Calculated properties

| Compound | Symmetry | Case | Functional | Remark | Formation energy [eV] |
|---|---|---|---|---|---|
| RbPd<sub>2</sub>F<sub>5</sub> | Imma, orthorhombic | neutral Pd vacancy defect (Vac<sub>Pd</sub>) (4-fold site), 32-atom cell, chemical potentials of the pure elements | DFT-r2SCAN | doubtful | -0.3 |
| Sn<sub>3</sub>Ge<sub>4</sub>S<sub>3</sub>Te<sub>4</sub> | Cm, monoclinic | neutral S antisite on the Te site (S<sub>Te</sub>) (site 3 of 4), 42-atom cell, chemical potentials of the pure elements | DFT (LDA) | doubtful: it includes the strain energy of another functional's geometry | -0.2 |
| SrAl<sub>2</sub>S<sub>4</sub> | Cccm, orthorhombic | neutral Sr antisite on the Al site (Sr<sub>Al</sub>), 28-atom cell, chemical potentials of the pure elements | r2SCAN+rVV10 | - | 1.3 |
| Y2ScGaN | P4/mmm | neutral Ga vacancy, 30-atom cell, from the pure elements | SCAN+rVV10 | doubtful: it includes the strain energy of another functional's geometry | 3.5 |
| In<sub>2</sub>Ga<sub>3</sub>Al<sub>2</sub>N<sub>7</sub> | Cm, monoclinic | neutral N vacancy defect (Vac<sub>N</sub>) (next to 2 Al, 1 Ga and 1 In), 42-atom cell, chemical potentials of the pure elements | vdW-DF-cx | doubtful: it includes the strain energy of another functional's geometry | 4.4 |
| Mg<sub>3</sub>Sc<sub>2</sub>Au<sub>2</sub>Zn | P-4m2, tetragonal | neutral Zn antisite on the Au site (Zn<sub>Au</sub>) (14-fold site), 32-atom cell, chemical potentials of the pure elements | DFT-HSE06 | doubtful: it includes the strain energy of another functional's geometry | 1.0 |
| SnSi<sub>2</sub>As<sub>4</sub> | P-42m, tetragonal | neutral interstitial Si (Si<sub>i</sub>), 28-atom cell, chemical potentials of the pure elements | DFT-PBEsol | - | 1.8 |
| Zn<sub>2</sub>CdTe<sub>3</sub> | Cmc2<sub>1</sub>, orthorhombic | neutral Cd antisite on the Zn site (Cd<sub>Zn</sub>), 36-atom cell, chemical potentials of the pure elements | DFT-PBEsol | - | 0.1 |
| Ru<sub>6</sub>CoAg | P4/mmm, tetragonal | neutral Co vacancy defect (Vac<sub>Co</sub>), 32-atom cell, chemical potentials of the pure elements | BEEF-vdW | doubtful: it includes the strain energy of another functional's geometry | 2.7 |
| Ir3PtGe4 | Pm | neutral Pt vacancy, 32-atom cell, from the pure elements | r2SCAN+D3(BJ) | doubtful: it includes the strain energy of another functional's geometry | 1.8 |
| Pt<sub>2</sub>GeSi<sub>2</sub> | P-1, triclinic | neutral Si vacancy defect (Vac<sub>Si</sub>) (5-fold site), 30-atom cell, chemical potentials of the pure elements | PET-OMAD-S (machine-learned potential) | - | 2.1 |
| W<sub>2</sub>V<sub>2</sub>S<sub>7</sub>Se | Cm, monoclinic | neutral vanadium vacancy defect (Va<sub>V</sub>) (site 1 of 2), 24-atom cell, chemical potentials of the pure elements | HSE06+D3(BJ) | doubtful: it includes the strain energy of another functional's geometry | 5.7 |